Computed values

| crystal | space group | case | theory | Ge s-projected share of the highest occupied states of the isolated monolayer [%] | monolayer VBM Ge(p) fraction [%] | S s-projected share of the highest occupied states of the isolated monolayer [%] | monolayer VBM S(p) fraction [%] | Se s-projected share of the highest occupied states of the isolated monolayer [%] | monolayer VBM Se(p) fraction [%] |
|---|---|---|---|---|---|---|---|---|---|
| ordered GeSe0.875S0.125 | P-1, #2 | orbitals: Ge S Se | r2SCAN+rVV10 | 21 | 13 | 0.00 | 6 | 0.00 | 58 |